N on the O site near the a-SiO2/a-InGaZnO4 heterointerface (interface model 2), at a depth of 1.5 Å in amorphous InGaZnO4 from interface 1 | HSE06 (remark: one site in one model; the glass itself may hold the carrier; this method missed its lab check) | E_t − E_v (+1/0), a-InGaZnO4 2.05 eV
near-interface Cu_Ga in an a-Al2O3/a-InGaZnO4 stack, at a depth of 1.9 Å in amorphous InGaZnO4 from interface 1 | HISS (remark: one site in one model; an unsure charge correction; the same calculation in HSE06 missed its lab check) | E_t − E_v (0/-1), a-InGaZnO4 1.82 eV